reaction Ru(Me-amd)2(CO)2* → Ru(Me-amd)(CO)2* + Me-amd* on Ru(0001) precovered with 1.9 Me-amd per nm², 1.59 nm² cell, Me-amd: N,N'-dimethylacetamidinate by optB88-vdW//rev-vdW-DF2 (remark: the same calculation in rev-vdW-DF2 missed its lab check on clean surfaces' barriers) => forward barrier Ea,fwd, referenced to the adsorbed reactant 0.47 eV, ETS − E(gas-phase reactant) -3.13 eV
loss of a C atom from CC(O)CHCO* to the Rh(100) surface, leaving OCCHCO* + C* by RPBE//rev-vdW-DF2 => forward barrier Ea,fwd, referenced to the adsorbed reactant 0.90 eV